PBE predicts that tetragonal Cs2PbHgBr6 (P4/mmm, tetragonal) (remark: doubtful: the gap is so narrow that the bands may be crossed or inverted) has a calculated smallest direct gap of 1.588 eV.
r²SCAN gives orthorhombic SrPbZr2O6 (Pmm2, orthorhombic) (remark: doubtful: it includes the strain energy of another functional's geometry) a formation energy of -3.18 eV per atom.
PBE gives monoclinic TaW3Ag (Cm, monoclinic) (at 2.5 GPa) a calculated band gap of 0.00 eV.
PBEsol predicts that MnFe2Ni3 (P2/m) (-1.5% biaxial strain in the (001) plane) has a density of states within about 0.2 eV of the Fermi level of 1.024 states/eV per atom, a spin polarisation near the Fermi level of 25.81 %, a largest spin moment on one atom of 2.389 μB and a mean in-plane stress, positive in tension of -6.725 GPa.
PBEsol predicts that hexagonal Li2AsCl (P-6m2, hexagonal) (at 4 GPa) has a change in volume of -10.15 %.
GFN1-xTB (tight binding) gives orthorhombic Ti2CN (Cmmm, orthorhombic) (+1.5% shear strain between [100] and [010]) an energy relative to the unstrained cell of 0.783 meV/atom and a shear stress of 1.741 GPa.
LDA predicts that Ge2TeSe (Pmc21) has a hole mass (harmonic mean over directions) of 0.300 m_e.
GFN1-xTB (tight binding) gives a freestanding sheet of NbWS2Se2 (+0.5% uniaxial strain along a shortest lattice vector) a calculated band gap of 0.00 eV.